First-principles data

r²SCAN+rVV10 run on bare NiSi(010), in the setting Pnma, whose b is the shortest axis, Mo atom (bonded to 6 C, and to Ni of the surface) of intact adsorbed Mo(CO)6, coverage 0.89 per nm² (remark: the thin slab distorts; the surface is metastable, as it has a lower form; at best metastable, as a reacted form is lower; a bond of the surface opens) finished: d_min(Mo–C) = 2.02 Å, length of the longest molybdenum–carbon bond = 2.28 Å, d(Mo–Ni_surf) = 2.80 Å, height h above the top non-H atom of the adsorbate-free slab = 2.6 Å
r²SCAN+rVV10 run on clean (-111) face of HfO2 in the monoclinic phase, Mo atom (bonded to 6 C) of intact adsorbed Mo(CO)6, adsorbate coverage of 0.76 per nm² finished: d_min(Mo–C) = 1.99 Å, length of the longest molybdenum–carbon bond = 2.20 Å, height h above the top non-H atom of the adsorbate-free slab = 2.8 Å